With r²SCAN, we obtain for lead titanate (PbTiO$_3$) [C2/c] a mean Bader basin volume (Pb) of 27.8 Å³, a mean Bader basin volume (Ti) of 7.0 Å³ and a mean Bader basin volume (O) of 14.2 Å³.

Calculations on Al$_3$CuTi$_2$ [R-3m] with r²SCAN yield a mean Bader basin volume (Ti) of 12.8 Å³, a mean Bader basin volume (Cu) of 22.0 Å³ and a mean Bader basin volume (Al) of 14.4 Å³.

Calculations on samarium oxysulfide (Sm$_2$O$_2$S) [P-3m1] with r²SCAN yield a mean Bader basin volume (Sm) of 16.1 Å³, a mean Bader basin volume (O) of 14.5 Å³ and a mean Bader basin volume (S) of 27.5 Å³.

With r²SCAN, we obtain for Ti5NbZn4 [P4/mmm] a mean Bader basin volume (Ti) of 12.3 Å³, a mean Bader basin volume (Nb) of 21.6 Å³ and a mean Bader basin volume (Zn) of 19.0 Å³.

Calculations on Ba$_3$Ga$_2$HfO$_8$ [P-3m1] with r²SCAN yield a mean Bader basin volume (Ba) of 23.5 Å³, a mean Bader basin volume (Ga) of 8.8 Å³, a mean Bader basin volume (Hf) of 9.7 Å³ and a mean Bader basin volume (O) of 15.1 Å³.

With r²SCAN+rVV10, we obtain for AcCsSSe [R3m] a mean Bader basin volume (Cs) of 39.5 Å³, a mean Bader basin volume (Ac) of 25.6 Å³, a mean Bader basin volume (Se) of 41.3 Å³ and a mean Bader basin volume (S) of 38.4 Å³.

With r²SCAN, we obtain for WMo4 [C2/m] a mean Bader basin volume (W) of 16.8 Å³ and a mean Bader basin volume (Mo) of 15.4 Å³.

Calculations on Y2PdAl6 [P-3m1] with r²SCAN yield a mean Bader basin volume (Y) of 16.4 Å³, a mean Bader basin volume (Pd) of 28.6 Å³ and a mean Bader basin volume (Al) of 18.2 Å³.

With r²SCAN, we obtain for Hf$_2$InNSc [P4/mmm] a mean Bader basin volume (Sc) of 11.4 Å³, a mean Bader basin volume (Hf) of 17.0 Å³, a mean Bader basin volume (In) of 29.9 Å³ and a mean Bader basin volume (N) of 12.8 Å³.

Calculations on Co$_2$In$_2$La$_7$ [Cmmm] with r²SCAN yield a mean Bader basin volume (La) of 29.4 Å³, a mean Bader basin volume (Co) of 26.6 Å³ and a mean Bader basin volume (In) of 42.5 Å³.

Calculations on B$_2$GeO$_6$Pb [R-3] with r²SCAN yield a mean Bader basin volume (Pb) of 20.8 Å³, a mean Bader basin volume (Ge) of 5.9 Å³, a mean Bader basin volume (B) of 1.6 Å³ and a mean Bader basin volume (O) of 13.4 Å³.

With r²SCAN, we obtain for Ag$_2$BrNO$_3$ [Pnma] a mean Bader basin volume (Ag) of 19.2 Å³, a mean Bader basin volume (N) of 5.6 Å³, a mean Bader basin volume (Br) of 28.5 Å³ and a mean Bader basin volume (O) of 12.9 Å³.

Calculations on ScPd5Ag2 [I4/mmm] with r²SCAN yield a mean Bader basin volume (Sc) of 9.8 Å³, a mean Bader basin volume (Pd) of 17.1 Å³ and a mean Bader basin volume (Ag) of 15.8 Å³.

With r²SCAN, we obtain for AgLa$_2$Mg [P4/mmm] a mean Bader basin volume (La) of 28.8 Å³, a mean Bader basin volume (Mg) of 27.9 Å³ and a mean Bader basin volume (Ag) of 32.4 Å³.

With r²SCAN, we obtain for Sr2MgPd2Al [Ibam] a mean Bader basin volume (Sr) of 22.8 Å³, a mean Bader basin volume (Mg) of 7.6 Å³, a mean Bader basin volume (Pd) of 42.7 Å³ and a mean Bader basin volume (Al) of 11.5 Å³.

Calculations on Ba$_2$Pt$_2$Zn [Immm] with r²SCAN yield a mean Bader basin volume (Ba) of 26.9 Å³, a mean Bader basin volume (Pt) of 28.4 Å³ and a mean Bader basin volume (Zn) of 19.5 Å³.

With r²SCAN+rVV10, we obtain for Tl2USnTe4 [P2/m] a mean Bader basin volume (Tl) of 32.4 Å³, a mean Bader basin volume (U) of 23.5 Å³, a mean Bader basin volume (Sn) of 25.6 Å³ and a mean Bader basin volume (Te) of 41.3 Å³.

With r²SCAN, we obtain for PbYZr$_2$ [Cmcm] a mean Bader basin volume (Y) of 18.4 Å³, a mean Bader basin volume (Zr) of 22.4 Å³ and a mean Bader basin volume (Pb) of 41.5 Å³.

With r²SCAN, we obtain for Co2Ni5Ir [Immm] a mean Bader basin volume (Co) of 10.2 Å³, a mean Bader basin volume (Ni) of 10.6 Å³ and a mean Bader basin volume (Ir) of 16.2 Å³.

Calculations on LiV2B6 [P6/mmm] with r²SCAN yield a mean Bader basin volume (Li) of 2.6 Å³, a mean Bader basin volume (V) of 8.2 Å³ and a mean Bader basin volume (B) of 8.5 Å³.

Calculations on Sr2ScPt4Sn3 [P-4m2] with r²SCAN yield a mean Bader basin volume (Sr) of 19.2 Å³, a mean Bader basin volume (Sc) of 12.3 Å³, a mean Bader basin volume (Pt) of 28.7 Å³ and a mean Bader basin volume (Sn) of 21.8 Å³.

Calculations on C$_2$HfTa [P4/mmm] with r²SCAN yield a mean Bader basin volume (Hf) of 10.5 Å³, a mean Bader basin volume (Ta) of 11.2 Å³ and a mean Bader basin volume (C) of 12.5 Å³.

With r²SCAN, we obtain for FePtRh$_6$ [P-6m2] a mean Bader basin volume (Fe) of 10.1 Å³, a mean Bader basin volume (Rh) of 14.2 Å³ and a mean Bader basin volume (Pt) of 15.5 Å³.

With r²SCAN, we obtain for GaIr$_3$La$_3$ [Cmcm] a mean Bader basin volume (La) of 21.7 Å³, a mean Bader basin volume (Ir) of 25.9 Å³ and a mean Bader basin volume (Ga) of 16.9 Å³.

Calculations on AuGaIn [P4/nmm] with r²SCAN yield a mean Bader basin volume (Au) of 25.5 Å³, a mean Bader basin volume (In) of 21.5 Å³ and a mean Bader basin volume (Ga) of 16.9 Å³.

With r²SCAN, we obtain for CuPS$_3$Tl [P2$_1$/c] a mean Bader basin volume (Tl) of 31.2 Å³, a mean Bader basin volume (Cu) of 15.1 Å³, a mean Bader basin volume (P) of 11.1 Å³ and a mean Bader basin volume (S) of 26.7 Å³.

Calculations on C$_{12}$H$_{13}$ClN$_2$O$_3$ [P2$_1$] with r²SCAN+rVV10 yield a mean Bader basin volume (C) of 9.2 Å³, a mean Bader basin volume (H) of 6.8 Å³, a mean Bader basin volume (O) of 14.8 Å³, a mean Bader basin volume (N) of 11.3 Å³ and a mean Bader basin volume (Cl) of 28.6 Å³.

With r²SCAN, we obtain for CsNiPu$_2$S$_4$ [Cmcm] a mean Bader basin volume (Cs) of 33.7 Å³, a mean Bader basin volume (Ni) of 13.3 Å³, a mean Bader basin volume (Pu) of 20.9 Å³ and a mean Bader basin volume (S) of 27.8 Å³.

With r²SCAN+U, we obtain for Ni$_3$O$_6$Pd [R3] a mean Bader basin volume (Ni) of 7.9 Å³, a mean Bader basin volume (Pd) of 10.8 Å³ and a mean Bader basin volume (O) of 10.4 Å³.

Calculations on C$_7$H$_7$N$_{13}$O$_7$ [P-1] with r²SCAN+rVV10 yield a mean Bader basin volume (C) of 6.9 Å³, a mean Bader basin volume (H) of 2.1 Å³, a mean Bader basin volume (O) of 15.3 Å³ and a mean Bader basin volume (N) of 11.5 Å³.

Calculations on Ca$_3$Sr$_5$Te$_8$ [R-3m] with r²SCAN+rVV10 yield a mean Bader basin volume (Sr) of 20.3 Å³, a mean Bader basin volume (Ca) of 15.2 Å³ and a mean Bader basin volume (Te) of 51.8 Å³.

With r²SCAN+rVV10, we obtain for Cl$_6$GePbSn [P4$_2$nm] a mean Bader basin volume (Pb) of 24.4 Å³, a mean Bader basin volume (Sn) of 22.4 Å³, a mean Bader basin volume (Ge) of 16.4 Å³ and a mean Bader basin volume (Cl) of 33.8 Å³.